Calculated properties

formula	case	functional	remark	solution energy relative to bulk Bi [eV]
additional bismuth atom in the amorphous TaC matrix	largest-void insertion with ionic relaxation, mean of the per-site values	RPBE on r2SCAN geometries	not checked against measurements; a learned potential made the glass; the glass settled further at some sites	2.52